First-principles data

compound	symmetry	case	functional	remark	result
low-density non-crystalline InGaZnO4 (mass density 4.75 g/cm³)	-	In atom (neighbours O at 2.07, 2.15 and 2.23 Å; nearest metal Zn at 3.19 Å; 2.91 Å from the defect) with the most spin in its sphere at an O vacancy holding one H (charge 0; as H on metal; the missing O was bonded to 2 In, 1 Ga and 1 Zn; nearest metals Zn at 2.0 Å, Ga at 2.2 Å, In at 2.6 Å, In at 2.9 Å and Ga at 3.2 Å)	DFT-r2SCAN	not checked against measurements; a learned potential made the glass; this method's Ga and In couplings were 30 to 70% too small in two measured radicals; the isotropic part lacks core polarization; this form is never the stable one in HSE06	isotropic ¹¹⁵In hyperfine coupling 6962 MHz; principal ¹¹⁵In hyperfine value (smallest in size) 6872 MHz; principal ¹¹⁵In hyperfine value (middle in size) 6876 MHz; principal ¹¹⁵In hyperfine value (largest in size) 7139 MHz
GaAs	F-43m	Ca on Ga's site at the extrinsic stacking fault on (111), charge -1	PBEsol on rescaled r²SCAN geometries (VASP)	not checked against measurements; uncertain by about 0.005 eV from the potential step across the fault	segregation energy (on the site nearest the fault plane, negative if bound, from the side of the polar fault on which the guest's energy is lower) -0.094 eV; segregation energy (on the lowest site near the fault, negative if bound, from the side of the polar fault on which the guest's energy is lower) -0.097 eV
the gas-phase dissociative electron attachment e⁻ + Si(iBu)Cl3 → Si(iBu)Cl2 + Cl⁻	-	-	PBE0-D3(BJ)//ωB97X-D3(BJ)	not checked against measurements	thermochemical threshold energy at 0 K 1.13 eV
Mn on the Al site at the (112)[1-10] symmetric tilt grain boundary in θ-CuAl2	-	1 solute atom per 0.83 nm²	DFT-r2SCAN	not checked against measurements; the fracture surfaces are metastable	Rice-Wang change in the work of separation per solute atom (negative if embrittling) (solute at its most stable site on either fracture surface) 0.32 eV; change in the work of separation per area (solute at its most stable site on either fracture surface) 0.06 J/m²; free-surface segregation energy from a substitutional site in bulk CuAl2 (negative if bound) (solute at its most stable site on either fracture surface) -0.14 eV
the gas-phase reaction NiCl2(NHMe2) → NiCl2 + HNMe2	-	-	CCSD(T)//PBE0-D3(BJ)	the program warned about an electronic state	bond dissociation enthalpy at 298 K 165.5 kJ/mol
neutral Al atom interacting with a neutral Bi atom in vacuum	-	lowest electronic state found, head-on collision, vs. center-of-mass energy	scalar-relativistic r²SCAN	not checked against measurements; lacks spin-orbit coupling, which matters here	distance of closest approach (at 1 eV) 1.986 Å; distance of closest approach (at 3 eV) 1.855 Å; distance of closest approach (at 10 eV) 1.628 Å; distance of closest approach (at 30 eV) 1.366 Å; distance of closest approach (at 100 eV) 1.072 Å
reaction Mo((CH3)3CN)2(N(CH3)2)2* → Mo((CH3)3CN)(N(CH3)2)2* + (CH3)3CN* on Mo(110) precovered with 1.1 (CH3)3CN per nm²	-	A = 1.75 nm²	harmonic transition-state theory on r²SCAN+rVV10//rev-vdW-DF2	the same calculation in rev-vdW-DF2 missed its lab check on clean surfaces' barriers; an adsorbed state may be short-lived; only an estimate, as no saddle converged; may be too fast, as any rise to the separated fragments isn't counted	log10 of the forward rate constant in s⁻¹ (200 °C) 7.8; log10 of the forward rate constant in s⁻¹ (300 °C) 8.8; log10 of the forward rate constant in s⁻¹ (400 °C) 9.5
beta-Si3N4	P63/m	Sb on Si's site, net spin 0 μB at charge +1 and 1 μB at charge 0	DFT-HSE06	one charge is never the lowest (negative U); such barriers missed their lab check, and real ones can be far lower	Marcus capture barrier (electron capture at charge +1) 0.25 eV; classical capture barrier from the configuration-coordinate curves (hole capture at charge 0) 1.16 eV; Marcus capture barrier (hole capture at charge 0) 0.94 eV
transition state for gas-phase ligand exchange between SiHCl3 and AlCl3 to give SiCl4 and AlHCl2	-	singlet reaction channel	ωB97X-D3(BJ)	-	magnitude of the imaginary frequency 96 cm-1; Si-Al distance (additional bond between the two reactants) 2.86 Å; Si-Al Mayer bond order (additional bond between the two reactants) 0.18; total Hirshfeld charge on the first reactant's atoms -0.02 e
gas-phase dissociation ZnMe(OH) → Zn(OH) + CH3	-	-	r²SCAN-D4//ωB97X-D3(BJ)	not checked against measurements	bond dissociation energy at 0 K 3.03 eV
electron-impact cracking of Zr(OH)3 gas to Zr(OH)2⁺ + OH + 2e⁻	-	-	r²SCAN-D4//ωB97X-D3(BJ)	not checked against measurements	thermochemical threshold energy at 0 K 11.69 eV
neutral Ca atom interacting with a neutral Rh atom in vacuum	-	lowest-energy state found, μ > 0 for Rh(δ+) polarity	scalar-relativistic r²SCAN	-	dipole moment (0.6 Å apart) -2.49 D; dipole moment (0.7 Å apart) -1.52 D; dipole moment (0.8 Å apart) -0.76 D; dipole moment (0.9 Å apart) -0.82 D; dipole moment (1 Å apart) -1.52 D; dipole moment (1.1 Å apart) -2.44 D